Formula & Symmetry & Case & Method & Remark & Result \\
\hline
Pb4F7I & Cmcm & neutral Pb vacancy (4-fold site), 24-atom cell & DFT-HSE06 & doubtful: a hybrid seldom loses a moment, so this one has probably kept a false state from its start & theoretical max. energy gap near E$_{F}$ 4.354 eV; theoretical energy of the lowest unoccupied state relative to the highest occupied state 0.000 eV; net spin magnetic moment per cell 0.000 μB; largest local spin magnetic moment μ$_{spin}$ 0.001 μB \\
UV$_{2}$ & Fd-3m & substitutional lutetium on the uranium site, 1 in every 8 substituted & r²SCAN+rVV10 & - & substitution energy 0.6 eV \\
Mg$_{3}$Zn$_{8}$Sn & P3m1 & neutral tin-on-magnesium antisite (next to 3 Mg, 1 Sn and 12 Zn), 36-atom cell, μ$_{i}$ = μ$_{i}$(pure element) & DFT-r2SCAN & - & energy of formation 1.0 eV \\
LaScPd$_{6}$ & P4/mmm & substitutional indium on the palladium site (next to 8 Pd and 4 Sc), 1 in every 24 substituted & r²SCAN+SOC & - & DOS within ~0.4 eV of E$_{F}$ 0.210 states/eV per atom \\